DFT results

[RPBE + harmonic transition-state theory on rescaled r2SCAN geometries and vibrations] Ni2Al3 [No. 164], Ar diffusing interstitially, in the (001) plane, along the fastest axis (remark: not checked against measurements; one saddle of the network is mostly a move of host atoms, with an assumed prefactor; most of the impurity would be trapped at vacancies, so a measured diffusivity would be lower; reaching this path from the most stable site may cost more): base-10 logarithm of the diffusivity D (m²/s) at 100 °C = -20.5, base-10 logarithm of the diffusivity D (m²/s) at 400 °C = -14.4, base-10 logarithm of the diffusivity D (m²/s) at 800 °C = -11.6, activation energy for diffusion from the Arrhenius slope at 400 °C = 1.00 eV, common logarithm of the diffusion frequency factor D₀ in m²/s at 400 °C = -6.9
[r2SCAN on r2SCAN+rVV10 geometries] hydroxylated anatase TiO2(001) slab with 4.7 terminally bound OH per nm² of surface, surface Ti atom (bonded to 6 O; 1.5 Å below the adsorbate-free surface's top heavy atom) beside intact adsorbed trisilylamine, areal coverage of 0.78 per square nanometer (remark: the real surface's full reconstruction is left out): Bader charge on Ti in the ground state = 2.33 e
[HSE06-D3(BJ)//r2SCAN+rVV10] hydroxylated rutile SnO2(110), with 4.7 terminal OH and 4.7 bridging OH per nm², etch step *Sn + *OH + HCl(g) + H2O(g) → *Sn-Cl + H2O(g) + H2O(g) (HCl turning OH into H2O, with H2O as the proton's relay), 1.29 nm² cell (remark: not checked against measurements; a barrierless path may exist; sensitive to the slab's thickness): ETS (relative to separated reactants) = -0.52 eV, reverse barrier height measured from the adsorbed product state = 0.99 eV, max(E_later − E_earlier) over all pairs of states on the reaction pathway, desorption included = 1.02 eV
[r2SCAN+rVV10] hydroxylated alpha-phase Al2O3 (0001) with 15.3 × 10¹⁴ bridging OH groups per cm², Al atom (in C4H10AlO; bonded to O and C, and to 3 O of the surface) of the adsorbed product of the step O-H* + AlMe2(OiPr) → O-AlMe(OiPr)* + CH4, areal coverage of 0.73 per square nanometer (remark: the product may have lower forms): Al–O bond length = 1.83 Å, Al–C bond length = 2.02 Å, shortest Al–O bond length to the surface = 1.75 Å, d_max(Al–O_surf) = 2.11 Å, z coordinate relative to the highest non-hydrogen atom of the slab without adsorbate = 1.0 Å
[TASK on r2SCAN geometries] MgZnO2 in space group Pmc2₁ with 3.12% Al substitution on the Mg sublattice, 6.6×10²⁰ cm⁻³, neutral dopants arranged periodically in an ordered alloy, fixed undoped r2SCAN cell, without spin-orbit interaction (remark: the same calculation in HSE06 missed its lab check): Burstein–Moss shift of the undoped host at the same electron concentration in the rigid-band approximation = 0.695 eV, optical effective mass for the same electron doping modeled by a rigid Fermi-level shift in the undoped host = 0.459 m₀, unscreened plasma energy Ep for an equal density of conduction electrons in the frozen band structure of the undoped crystal = 1.41 eV
[RPBE//rev-vdW-DF2] the reaction Al(CH3)3* → Al(CH3)2* + CH3* on Al/Ni-terminated NiAl(110) precovered with 1.2 iPr-dad per nm², 1.64 nm² cell, iPr-dad: 1,4-diisopropyl-1,4-diazabutadiene (remark: the reactant is unbound in this method, so this means little): activation energy from the adsorbed reactant = 0.25 eV
[HSE06 on r2SCAN geometries] amorphous-phase Ga2O3, O atom (bonded to 3 Ga; 3.99 Å from the defect) at an O vacancy (charge +2; the missing O was bonded to 3 Ga; nearest metals Ga at 1.9 Å, Ga at 2.1 Å, Ga at 2.4 Å, Ga at 3.5 Å and Ga at 3.5 Å) (remark: such values missed their lab check; a learned potential made the glass): oxygen-17 quadrupolar coupling C_Q = 4.89 MHz
[rev-vdW-DF2] bare (100) surface of MgO, ordered monolayer of the sulfonic acid C8H18O3S (R-SO3H → RSO3* + H*, R = octyl, H* on a surface anion), 3.79 molecules/nm², 1 per cell (remark: this kind of calculation missed its lab check): ML thickness (top atom of uncoated substrate to top atom of film, leaving out H) = 9.6 Å